Formula, Symmetry, Theory, Density ρ [g/cm^3], E_coh per atom [eV atom⁻¹]
InKP2S6, "R3, #146", r2SCAN+rVV10, 2.49, 3.59